Computed values

Within PBE, neutral silicon on the germanium site (Si_Ge) in GeSi3 [#156] (supercell of 36 atoms, under germanium-rich conditions) is found to have a formation energy of -0.1 eV.
Within PBEsol+D3(BJ), a neutral vacancy on the sodium sublattice (V_Na) in NaAgTe [#129] (24 atoms per supercell, pure elements as reference) (remark: doubtful: it includes the strain energy of another functional's geometry) is found to have a formation energy of 2.2 eV.
A neutral vacancy on the silicon sublattice (V_Si) in SnSiGe2 [#115] (32 atoms per supercell, pure elements as reference) was studied in SevenNet-0 (machine-learned potential), where its formation energy equals 1.1 eV.
A neutral vacancy on the selenium sublattice (V_Se) (site 6 of 9) in Cd10SSe9 [#1] (40 atoms per supercell, pure elements as reference) was studied in PBEsol, where its formation energy equals 2.7 eV.
Within PBE+D3(BJ), a neutral vacancy on the sulfur sublattice (V_S) (next to 3 W) in WMoS2Te2 [#156] (24 atoms per supercell, pure elements as reference) is found to have a formation energy of 3.9 eV.
A neutral Si vacancy (site 1 of 2) in Ge3Si3N8 [C2] (28-atom cell, from the pure elements) was studied in PBEsol, where its formation energy equals 10.8 eV.
A neutral vacancy on the oxygen sublattice (V_O) in rutile HfO2 (supercell of 24 atoms, under hafnium-rich conditions) was studied in LAK (remark: doubtful: it includes the strain energy of another functional's geometry), where its formation energy equals 1.6 eV.
Within PBE, a neutral vacancy on the bromine sublattice (V_Br) (6-fold site) in CsLiBr2 [#129] (32 atoms per supercell, pure elements as reference) is found to have a formation energy of 4.1 eV.